Computed values

At the DFT-HSE06 level, a substitutional Cr impurity at the Ni site in La2NiO6Pt (C2/m, monoclinic) (1 in 4) (remark: not the ground state; doubtful: differences from other cells or methods may come from unequal k-meshes, smearings or other settings) shows a maximum spin magnetic moment on a single atom of 3.125 μB.

At the DFT-HSE06 level, F6MgMn2(0001) surface (R-3, rhombohedral) (10.1 Å film) shows a maximum spin magnetic moment on a single atom of 4.485 μB.

At the DFT-r2SCAN level, CuF6NiSr (C2, monoclinic) shows a maximum spin magnetic moment on a single atom of 1.756 μB.

According to r2SCAN+rVV10, elpasolite CrF6NaRb2(110) surface (11.9 Å film) has a maximum spin magnetic moment on a single atom of 2.541 μB.

At the DFT-r2SCAN level, NaNpCO5 (Pmn21) shows a maximum spin magnetic moment on a single atom of 1.556 μB.

According to SOGGA, Te substituting for Br in K3F2Br (Immm) (1 in 5) (remark: doubtful: differences from other cells or methods may come from unequal k-meshes, smearings or other settings) has a maximum spin magnetic moment on a single atom of 0.412 μB.

According to DFT-PBEsol, Co2Fe3Pt(10-10) surface (P-3m1, trigonal) (10.5 Å film) (remark: doubtful: the result may have an error that comes from the set-up or the analysis) has a maximum spin magnetic moment on a single atom of 2.877 μB.

According to MS0, CuMo2O8Zn (P-1, triclinic) has a maximum spin magnetic moment on a single atom of 0.692 μB.

At the DFT-r2SCAN level, O4TiV(110) surface (C2221, orthorhombic) (13.8 Å film) shows a maximum spin magnetic moment on a single atom of 1.265 μB.

According to HSEsol, As2CaO8V(100) surface (C2/m, monoclinic) (4.0 Å film) has a maximum spin magnetic moment on a single atom of 0.121 μB.

According to DFT-r2SCAN, As2CoO6(11-20) surface (P-31m, trigonal) (7.2 Å film) (remark: not the ground state) has a maximum spin magnetic moment on a single atom of 2.641 μB.

According to mTASK, a neutral Mg-on-V antisite in Mg2VO3 (C2/m) (48-atom cell) has a maximum spin magnetic moment on a single atom of 2.692 μB.

At the SOGGA level, a substitutional As impurity at the S site in H2LiNaS2 (C2, monoclinic) (1 in 8) (remark: doubtful: the result may have an error that comes from the set-up or the analysis) shows a maximum spin magnetic moment on a single atom of 0.354 μB.

At the vdW-DF-C09 level, MoMnF5 (C2/c) shows a maximum spin magnetic moment on a single atom of 4.535 μB.

At the mTASK level, a neutral As vacancy defect in Ag3As2CsRb2 (R-3m, rhombohedral) (32-atom cell) shows a maximum spin magnetic moment on a single atom of 0.020 μB.

At the DFT-r2SCAN level, alpha-Fe2O3 (R-3c, rhombohedral) shows a maximum spin magnetic moment on a single atom of 4.074 μB. Experimentally, it has an ordered moment of 4.9 μB (α, for Fe).